DFT results

Calculations on a free-standing (001) film of 6 cation layers cut from anatase (I41/amd) TiO2 (2×2 cell, with 1 H2O taken up on each face per 57 Å² cell) with PBEsol on r²SCAN+rVV10 geometries (remark: not checked against measurements; sensitive to the arrangement of H) yield a magnitude of the difference between its faces' vacuum levels of 0.00 eV.
Calculations on a substrate-free cubic CeO$_{2}$ film (Fm-3m fluorite phase, (110) orientation, 8 cation layers) (HF uptake: 4 per 42 Å² per face) with r²SCAN on r²SCAN+rVV10 geometries (remark: not checked against measurements; sensitive to the arrangement of H) yield a magnitude of the difference between its faces' vacuum levels of 0.01 eV.
Calculations on an unsupported 8-cation-layer ZrO$_{2}$ (100) slab cleaved from the tetragonal P42/nmc phase (Miller indices referred to a 3.6 × 3.6 × 5.2 Å cell, 1 H$_{2}$O adsorbed per 37 Å² surface cell on each side) with LDA on r²SCAN+rVV10 geometries (remark: not checked against measurements; it may have no barrier to the lower form; sensitive to the arrangement of H; only metastable) yield a magnitude of the difference between its faces' vacuum levels of 0.01 eV.
Calculations on a freestanding (100)-oriented antipolar Pbca HfO$_{2}$ thin film with a thickness of 6 cation layers (hkl in the 10.0 × 5.2 × 5.0 Å cell setting, NH-for-O substitution at 2 per 26 Å² on each face) with r²SCAN+rVV10 (remark: not checked against measurements; sensitive to the arrangement of H) yield a magnitude of the difference between its faces' vacuum levels of 0.00 eV and a change in ionisation energy from the bare film (from the bulk band edge, mean of both faces) of -1.64 eV.
With r²SCAN on r²SCAN+rVV10 geometries, we obtain for an isolated slab of 8 cation layers cleaved from bulk α-Al$_{2}$O$_{3}$ (corundum, R$\bar{3}$c) along the (01$\bar{1}$2) plane (Miller indices referred to a 4.8 × 4.8 × 13.0 Å cell, 1 HCl adsorbed per 24 Å² surface cell on each side) (remark: not checked against measurements; sensitive to the arrangement of H) a magnitude of the difference between its faces' vacuum levels of 0.00 eV.
Calculations on an unsupported 5-cation-layer Hf$_{0.5}$Zr$_{0.5}$O$_{2}$ (101) slab cleaved from the tetragonal P42/nmc phase (indices defined for lattice constants 3.6, 3.6, 5.2 Å, hafnium and zirconium occupying alternate planes, double-sided adsorption with 3 HCl per side in a 45 Å² cell) with r²SCAN on r²SCAN+rVV10 geometries (remark: not checked against measurements; it may have no barrier to the lower form; sensitive to the arrangement of H; only metastable) yield a magnitude of the difference between its faces' vacuum levels of 0.37 eV.
Calculations on a free-standing (100) film of 8 cation layers cut from rock salt (Fm-3m) MgO (2×2 cell, with 2 HCl taken up on each face per 35 Å² cell) with LDA on r²SCAN+rVV10 geometries (remark: not checked against measurements; sensitive to the arrangement of H) yield a magnitude of the difference between its faces' vacuum levels of 1.50 eV.
Calculations on a freestanding 6-cation-layer ($\bar{2}$01) slab cleaved from bulk C2/m β-Ga$_{2}$O$_{3}$ (orientation referred to a 12.2 Å × 3.0 Å × 5.8 Å cell, 2×1 periodic cell, after adsorption of 2 HF per 45 Å² on each face) with LDA on r²SCAN+rVV10 geometries (remark: not checked against measurements; sensitive to the arrangement of H) yield a magnitude of the difference between its faces' vacuum levels of 0.00 eV.
With r²SCAN on r²SCAN+rVV10 geometries, we obtain for a free-standing (01-11) film of 6 cation layers cut from hexagonal (P-3m1) La2O3 (indexed on a 3.9 × 3.9 × 6.1 Å cell, 2×1 cell, with 5 HF taken up on each face per 55 Å² cell) (remark: not checked against measurements; sensitive to the arrangement of H) a magnitude of the difference between its faces' vacuum levels of 0.00 eV.